Simulation summary

GaN(0001), with NH2 on three in four of the top Ga atoms and NH3 on the rest, after adsorbing 1.0 HCl per nm², 1.05 nm² cell / r2SCAN+rVV10 (remark: a rebuilt layer, which a real surface needn't reach; from a provisional projection; the polar slab has an unscreened field) / back-bond strength as mean ICOHP before modification, N–Ga bonds that stay intact at surface N bonding to 1 added H: -5.76 eV / final-state average ICOHP of the unbroken back bonds to Ga of surface N atoms having 1 added H neighbours: -5.61 eV